Within GGA-PBE, Al4NPAs2 in Cm, No. 8 (remark: doubtful: the result may have an error that comes from the set-up or the analysis) is found to have a first-shell ⟨d⟩ at the Al site of 2.268 Å. Na3HI2 in P4/mmm, No. 123 was studied in PET-OMat-S+D3(BJ) (machine-learned potential), where its lowest optical-branch frequency at the BZ center (negative for an imaginary mode) equals -148.6 1/cm. Zr2NS in P4/mmm, No. 123 was studied in optB88-vdW, where its atomic volume equals 15.2 Å3/atom. calcium difluoride in Fm-3m, No. 225 (+2.4% biaxial strain in the (001) plane) was studied in PET-OMat-S+D3(BJ) (machine-learned potential), where its strain-induced change in total energy equals 8.526 meV atom⁻¹ and its average in-plane stress (tensile positive) equals 4.022 GPa. Within EAM (force field), gamma′-trinickel aluminide is found to have an atomic volume of 11.0 Å3/atom. HfZrN2 in C2/m (+1% uniaxial strain along [100]) was studied in GGA-PBE, where its atomic volume equals 11.9 Å3/atom. Within GGA-PBE, CoNiCu in Imm2 (-1.5% biaxial strain in the (100) plane) is found to have a magnetic moment per atom of 0.76 μB per atom. GeSn4C in Imm2, No. 44 was studied in r2SCAN+D3(BJ), where its density of states N(E) averaged over approximately EF ± 0.2 eV equals 0.246 states/eV per atom. Within revPBE, CrNb2Zr2C5 in R-3m, No. 166 (remark: doubtful) is found to have a formation enthalpy of -0.56 eV atom⁻¹. BiGaO3 in P63/mmc was studied in vdW-DF2, where its theoretical E_gap equals 1.49 eV. RbNaPb2Cl6 in P4/mmm (at 6 GPa) was studied in HSE06+D3(BJ), where its theoretical E_gap equals 2.05 eV. Within PET-OMat-S (machine-learned potential), Al2PAs in R3m, No. 160 is found to have an atomic volume of 22.2 Å3/atom. Hf2GeSiO8 in Cmm2 was studied in GGA-PBEsol, where its static relative permittivity equals 28.4. Within GFN1-xTB (tight binding), 14H-carborundum (+1.5% biaxial strain in the (10-10) plane) is found to have an effective mass of electrons of 0.63 m0. In experiments on unstrained SiC (phase not stated), the electron mass is 0.6 m_e (mean value). Within GGA-PBE, Sn2CuAg5 in Pmm2, No. 25 (+1.2% uniaxial strain along [100]) is found to have a maximum distance from Sn to its first-shell neighbors of 3.057 Å and a mean ε_trans of -0.454 %. Within MACE-MPA-0 (machine-learned potential), Pb2SnGe in P-4m2 is found to have a bulk modulus K of 29 GPa.